* Ti<sub>5</sub>Co<sub>4</sub>Cu (space group P4/mmm): EAM (force field) arithmetic mean of the Voigt and Reuss shear moduli 31.18 GPa, Young's modulus E in the Hill approximation 86.38 GPa, elastic stiffness coefficient c<sub>11</sub> 130.4 GPa, elastic stiffness coefficient c<sub>12</sub> 123.2 GPa, elastic stiffness coefficient c<sub>13</sub> 122.8 GPa, elastic stiffness coefficient c<sub>33</sub> 130.4 GPa
* Ba2Sr2Ca3 (space group P-1): PET-OMAD-S (machine-learned potential) arithmetic mean of the Voigt and Reuss shear moduli 7.37 GPa, Young's modulus E in the Hill approximation 18.36 GPa, polycrystalline Poisson's ratio ν (Hill average) 0.245, longitudinal wave velocity of the polycrystalline aggregate 2.776 km/s, aggregate shear-wave velocity V<sub>S</sub> 1.613 km/s, Debye temperature derived from elastic moduli 146.9 K
* Ba<sub>3</sub>Sr<sub>2</sub>Pt (space group Immm): SevenNet-l3i5 (machine-learned potential) arithmetic mean of the Voigt and Reuss shear moduli 8.62 GPa, Young's modulus E in the Hill approximation 23.12 GPa, polycrystalline Poisson's ratio ν (Hill average) 0.341, longitudinal wave velocity of the polycrystalline aggregate 3.003 km/s, aggregate shear-wave velocity V<sub>S</sub> 1.475 km/s, Debye temperature derived from elastic moduli 130.0 K
* In<sub>2</sub>PSb (space group Cm): GGA-PBEsol arithmetic mean of the Voigt and Reuss shear moduli 25.13 GPa, Young's modulus E in the Hill approximation 65.04 GPa, polycrystalline Poisson's ratio ν (Hill average) 0.294, Vickers hardness (empirical model) 3.795 GPa, longitudinal wave velocity of the polycrystalline aggregate 4.012 km/s, aggregate shear-wave velocity V<sub>S</sub> 2.167 km/s